First-principles data

r2SCAN+rVV10 gives tungsten atom replacing hafnium in a free-standing 1T-HfS2 monolayer (remark: not checked against measurements) a formation energy when neutral (from bcc W and hcp Hf) of 4.55 eV.

optB88-vdW//rev-vdW-DF2 gives cyclo[C(CHC)CHCCHCHCH]* + * → cyclo[C(CHC)CCCHCHCH]* + H* over Ru(10-11) (remark: the same calculation in rev-vdW-DF2 missed its lab check) an activation barrier from the adsorbed reactant of 0.65 eV.